First-principles data

According to r²SCAN+rVV10//rev-vdW-DF2, the reaction Co(tmeda)Cl2(g) + CH3CH2OH(g) → Co(s) + tmeda(g) + CH3CHO(g) + 2 HCl(g) (tmeda: tetramethylethylenediamine) (remark: this method missed its lab check, putting depositions too far uphill) has a ZPE-uncorrected reaction energy (electronic energies only) of 2.51 eV, a ΔG_rxn (200 °C, each gas at 1 bar) of 0.82 eV, a ΔG_rxn (300 °C, each gas at 1 bar) of 0.54 eV and a ΔG_rxn (400 °C, each gas at 1 bar) of 0.26 eV.
At the r²SCAN+rVV10//rev-vdW-DF2 level, RhH(PF₃)₄(g) + 1/4 O₂(g) -> Rh(s) + 4 PF₃(g) + 1/2 H₂O(g) (remark: this method missed its lab check, putting depositions too far uphill) shows a ZPE-uncorrected reaction energy (electronic energies only) of 1.54 eV, a ΔG_rxn (200 °C, each gas at 1 bar) of -1.06 eV, a ΔG_rxn (300 °C, each gas at 1 bar) of -1.56 eV and a ΔG_rxn (400 °C, each gas at 1 bar) of -2.06 eV.
At the r²SCAN+rVV10//rev-vdW-DF2 level, the reaction MoF₅(g) + 39/4 SiH₂Cl₂(g) → MoSi₂(s) + 5/4 SiF₄(g) + 13/2 SiHCl₃(g) + 13/2 H₂(g) (remark: this method missed its lab check, putting depositions too far uphill) shows a ZPE-uncorrected reaction energy (electronic energies only) of -8.18 eV, a ΔG_rxn (200 °C, each gas at 1 bar) of -9.35 eV, a ΔG_rxn (300 °C, each gas at 1 bar) of -9.54 eV and a ΔG_rxn (400 °C, each gas at 1 bar) of -9.75 eV.
According to optB88-vdW//rev-vdW-DF2, the reaction MoO2Cl2(g) + 5/3 BH3(g) → Mo(s) + 2/3 BCl3(g) + BH2OH(g) + H2O(g) (remark: this method missed its lab check, putting depositions too far uphill) has a ZPE-uncorrected reaction energy (electronic energies only) of -2.22 eV, a ΔG_rxn (200 °C, each gas at 1 bar) of -1.90 eV, a ΔG_rxn (300 °C, each gas at 1 bar) of -1.89 eV and a ΔG_rxn (400 °C, each gas at 1 bar) of -1.87 eV.
At the rev-vdW-DF2 level, the reaction 4 TiCpCl3(g) + SiHCl3(g) + H2(g) → TiSi(s) + 3 TiCl4(g) + 10 C2H2(g) + 3 HCl(g) (remark: this method missed its lab check, putting depositions too far uphill) shows a ZPE-uncorrected reaction energy (electronic energies only) of 26.73 eV, a ΔG_rxn (200 °C, each gas at 1 bar) of 17.88 eV, a ΔG_rxn (300 °C, each gas at 1 bar) of 16.25 eV and a ΔG_rxn (400 °C, each gas at 1 bar) of 14.62 eV.